{"formula": "reaction MoHCp(CO)* → MoH(CO)* + (Cp)* on Mo(110)", "xc": "rev-vdW-DF2", "remark": "this method puts whole depositions too far uphill", "reaction energy relative to isolated adsorbed species, without coadsorbate interactions [eV]": 0.27}